Computed values

| crystal | symmetry | system | theory | result |
|---|---|---|---|---|
| rhombohedral Ca4HfO6 | R-3c, #167 | temperature: 300 | Boltzmann equation in PET-MAD, on a structure that the potential relaxed and DFT didn't | relative weight of the Wigner coherence term in κ_lat at 300 K (BTE with an ML interatomic potential) 31.81 %; proportion of heat-carrying phonon scattering due to 4-phonon interactions at 300 K (Peierls-Boltzmann equation, machine-learning force field) 12.4 %; phonon mean-free-path at a normalised accumulated thermal conductivity of 0.5 at 300 K (Peierls–Boltzmann equation, ML interatomic potential) 7.9 nm; phonon thermal conductivity along a at 300 K from the BTE with MLIP force constants 1.77 W m⁻¹ K⁻¹; lattice thermal conductivity κb at 300 K from BTE calculations with an ML potential 1.77 W m⁻¹ K⁻¹; lattice thermal conductivity κL in the c direction at 300 K from the phonon BTE with a machine learning interatomic potential 3.15 W m⁻¹ K⁻¹ |
| tetragonal Hf4TaN4 | I4/m, #87 | - | r2SCAN, from the Fermi surface | average unscreened plasma frequency 3.71 eV |